Calculated properties

* NaLiSnO<sub>3</sub> (No. 12): r²SCAN hole mass (along b) 4.9 m_e, hole mass (at 12° from a) 5.1 m_e, hole mass (at 12° from the normal to the ab plane) 9.3 m_e
* Sc<sub>2</sub>Cr<sub>2</sub>O<sub>7</sub> (No. 12): r²SCAN+U hole mass (at 9° from [10−1]) 6.1 m_e, hole mass (along b) 14 m_e, hole mass (at 22° from [101]) 17 m_e